DFT results

crystal, symmetry, case, theory, calculated bandgap [eV]
SrCaO₂, P4/mmm, -, GW (G0W0@r2SCAN), 5.61
BaHOAt, C2/m, -, HSE03, 3.80
SnSi₃, Fmm2, -, vdW-DF2, 0.21
Al₈P₅Sb₃, Pm, "biaxial ε∥ = +0.75%, (010) plane", MS-B86bl, 0.70